First-principles data

r2SCAN predicts that the (201) surface of Be2SiC2 (space group P-4m2) (remark: may be polar) has a surface energy of 1.90 J/m2.
r2SCAN gives a HoGa2(10-11) slab (space group P6/mmm) a surface energy of 1.14 J/m2.
r²SCAN+rVV10 predicts that a (1-10) slab of (C2H6)(CH4)(HCl)2(PBrF2) (space group P1) (remark: perhaps lowered by a distortion) has a surface energy of 0.09 J/m2.
r2SCAN predicts that a Ga4Al5BiSb6As2(02-3) slab (space group P1) has a surface energy of 0.61 J/m2.
r²SCAN+rVV10 predicts that a hexagonal ZnSe(21-30) slab has a surface energy of 0.52 J/m2. When ZnSe (F-43m) is measured, the surface energy is 0.6 J/m² ((110) face, fracture energy, fracture experiments).
r2SCAN predicts that a Rb2Pt(110) slab (space group Fm-3m) has a surface energy of 0.23 J/m2.
r2SCAN predicts that a Nb9Ge2Sb(10-12) slab (space group P-3c1) has a surface energy of 2.05 J/m2.
r²SCAN+rVV10 predicts that a ZnAl6Si2(310) slab (space group C2/m) has a surface energy of 0.96 J/m2.
r2SCAN gives the (121) surface of SmScO3 (space group Pnma) a surface energy of 1.37 J/m2.
r²SCAN+rVV10 predicts that the (102) surface of HgZnTe2 (space group I-42d) has a surface energy of 0.34 J/m2.
r2SCAN predicts that a Mn5Sc2S8(101) slab (space group I-4m2) (remark: may be polar) has a surface energy of 0.72 J/m2.
r²SCAN+rVV10 predicts that a NOF3(11-20) slab (space group R3m) has a surface energy of 0.07 J/m2.
r²SCAN+rVV10 gives a Ca2PtInGaAs3(20-21) slab (space group P-6m2) a surface energy of 1.05 J/m2.
r²SCAN+rVV10 predicts that a ScTa2S6(0001) slab (space group P-31m) has a surface energy of 0.18 J/m2.
r²SCAN+U predicts that a CoCr(BO3)2(11-2) slab (space group P2/c) has a surface energy of 1.13 J/m2.
r²SCAN+rVV10 predicts that a Mg6GeSb(001) slab (space group P4/nmm) has a surface energy of 0.87 J/m2.
r²SCAN+rVV10 predicts that a TiWO4(100) slab (space group Cmmm) has a surface energy of 1.85 J/m2.
PBEsol predicts that the (111) surface of Zr2Ru6B (space group Fm-3m) has a surface energy of 2.71 J/m2.
r²SCAN+rVV10 gives a pyrite-type RhTe2(100) slab a surface energy of 0.67 J/m2.
r2SCAN predicts that a monoclinic NaSbS2(110) slab (space group C2/c) has a surface energy of 0.23 J/m2.
r2SCAN predicts that a Rh6Sn5Bi(10-11) slab (space group P31m) has a surface energy of 1.30 J/m2.
r²SCAN+rVV10 gives a Cs3LiMgSe2I2(001) slab (space group I-4m2) (remark: may be polar) a surface energy of 1.00 J/m2.
r2SCAN predicts that a GdYH2O2(102) slab (space group I-42d) has a surface energy of 1.08 J/m2.
r2SCAN predicts that a CaPd4As2(211) slab (space group P42/mnm) has a surface energy of 1.01 J/m2.